With r2SCAN+rVV10, we obtain for wurtzite CaO alloyed with Zn, 8 Zn for Ca in 16 formula units (SG P1, 1 SQS cell, unstressed) (remark: not checked against measurements; the wurtzite cell's phonons weren't tested) a mean Zn–X distance (X = bonded atom) of 1.998 Å, a CN_eff(Zn) of 3.9, a mean Ca–X distance (X = bonded atom) of 2.233 Å and a CN_eff(Ca) of 4.2. With r2SCAN+rVV10, we obtain for Zn-alloyed rock-salt MgO containing 2 Zn in place of Mg per 16 formula units (one quasi-random cell, stress-free, space group Fmmm) (remark: not checked against measurements) a mean Zn–X distance (X = bonded atom) of 2.124 Å, a minimum bond length around Zn of 2.120 Å, a CN_eff(Zn) of 6, a maximum deviation of zinc from its ideal crystallographic position of 0.01 Å, a mean Mg–X distance (X = bonded atom) of 2.094 Å and a minimum bond length around Mg of 2.072 Å.